According to rev-vdW-DF2, NH3 on Ir(211) with 1.8 preadsorbed CH2CHCH2 per nm² (A = 1.09 nm²) has a sum of net atomic Bader charges over the adsorbate of 0.20 e, a ΔWF on adsorption of -0.38 eV and a highest adsorbate normal-mode frequency (harmonic approximation) of 3443 cm-1.